Crystal, Space group, Theory, Remark, Formation energy [eV per atom]
ScOI, C2/m, r2SCAN+D3(BJ)-ATM, -, -3.0
LaScZn2, Fm-3m, HSE06, doubtful: it includes the strain energy of another functional's geometry, -0.3
Nb2HgCl6, C2/m, r2SCAN+D3(BJ)+SOC, -, -1.3
BaSrHgAs2, Cmc21, r2SCAN+D3(BJ), doubtful: it includes the strain energy of another functional's geometry, -1.1
Mg3GeS4, I-42m, r²SCAN, -, -1.2
Zr4CN3, Pm, MACE-MPA-0 (machine-learned potential), -, -1.2
TaPd, P4/mmm, optB88-vdW, -, -0.3
NiCu2In, P4/mmm, GGA-PBEsol, -, 0.0
In4GaPAs4, Imm2, r2SCAN+rVV10, -, -0.4
La2SbTe, P4/mmm, GGA-PBEsol, -, -1.5
Y3Ru2Au, P4/mmm, LDA, doubtful: it includes the strain energy of another functional's geometry, -0.5
Ga7NSb6, I-4m2, HSE06, doubtful: it includes the strain energy of another functional's geometry, -0.1
Rh2CuAl, P4/mmm, r2SCAN+rVV10, -, -0.6
Ta2V3Fe, R-3m, HSE06, -, 0.0
MgGa2SnN4, I-42m, GGA-PBEsol, -, -0.5
Pb6MgSe7, I4/mmm, SevenNet-0 (machine-learned potential), -, -0.6